Compound	Symmetry	Functional	Result
Na5Li4Ta3S12	P2/c	G0W0 from r²SCAN	smallest vertical quasi-particle gap at the G₀W₀ level with an r²SCAN reference 3.01 eV; r2SCAN-based G0W0 direct–fundamental gap difference 0.00 eV
Ta3B2	P4/mbm	PBEsol, Reuss's bound at 300 K	PBEsol Reuss bulk modulus KR at 300 K 270 GPa